compound, space group, case, functional, remark, result
Ca4Au3Sb, "I4/mmm, tetragonal", "neutral missing Au atom (VAu) (14-fold site), 32-atom simulation cell", rev-vdW-DF2, doubtful, DOS within ~0.4 eV of EF 0.478 states/eV per atom
HfTa2NbC4, "Pmm2, orthorhombic", "neutral missing Ta atom (VTa) (site 1 of 2), 32-atom simulation cell", vdW-DF2, doubtful, DOS within ~0.4 eV of EF 0.273 states/eV per atom
RhPdBi4, P4/mmm, "Cd substituting for Bi, 1 in 16", DFT-PBEsol, -, DOS within ~0.4 eV of EF 0.501 states/eV per atom
YRh2PtB, P2/m, -, optB88-vdW, -, DOS within ~0.4 eV of EF 0.152 states/eV per atom
Zr2Ni2Sn, P42/mnm, -, r2SCAN+rVV10, -, DOS within ~0.4 eV of EF 0.509 states/eV per atom
LaSc2NO2, "P-3m1, trigonal", "neutral missing N atom (VN), 24-atom simulation cell", DFT-PBEsol, -, DOS within ~0.4 eV of EF 0.350 states/eV per atom
MgYScAl, "F-43m, cubic", "neutral missing Mg atom (VMg), 32-atom simulation cell", DFT-r2SCAN, -, DOS within ~0.4 eV of EF 0.657 states/eV per atom
CrTa2NbC4, "R3m, rhombohedral", -, DFT (LDA), -, DOS within ~0.4 eV of EF 0.453 states/eV per atom; spin polarisation near the Fermi level 19.32 %; largest local magnetic moment (spin contribution) 1.783 Bohr magnetons
InBiO2, "R-3m, rhombohedral", "Cd substituting for In (CdIn), substitution level 1/7", DFT-HSE06, -, DOS within ~0.4 eV of EF 0.117 states/eV per atom
Zr2WMoS8, "Pmm2, orthorhombic", -, DFT (LDA), -, DOS within ~0.4 eV of EF 0.582 states/eV per atom
Zr5Ru6Al, "Immm, orthorhombic", "neutral missing Zr atom (VZr) (site 3 of 3), 24-atom simulation cell", DFT (LDA), -, DOS within ~0.4 eV of EF 0.614 states/eV per atom
Zr4GaN3, P63/mmc, "neutral Ga vacancy, 48-atom cell", DFT-HSE06, -, DOS within ~0.4 eV of EF 0.267 states/eV per atom
RuRh2Pd, "P4/mmm, tetragonal", "Au substituting for Ru (AuRu), substitution level 1/8", DFT-r2SCAN, -, DOS within ~0.4 eV of EF 1.165 states/eV per atom
Ti5Nb5Si6, "Cm, monoclinic", "neutral missing Si atom (VSi) (site 2 of 4), 48-atom simulation cell", DFT (LDA), -, DOS within ~0.4 eV of EF 0.785 states/eV per atom
HfTi2Al4, "I4/mmm, tetragonal", "Pb substituting for Al (PbAl), substitution level 1/16", HISS+SOC, -, DOS within ~0.4 eV of EF 0.427 states/eV per atom
CaPdPtGe2, "Cmme, orthorhombic", "Si substituting for Ge (SiGe) (5-fold site), substitution level 1/12", DFT-PBEsol, -, DOS within ~0.4 eV of EF 0.481 states/eV per atom